DFT results

MgPdNiO4 (No. 74); PBEsol+DMFT; max. long-lived d moment (PM state) 1.855 μB; largest instantaneous d-electron local moment 1.894 μB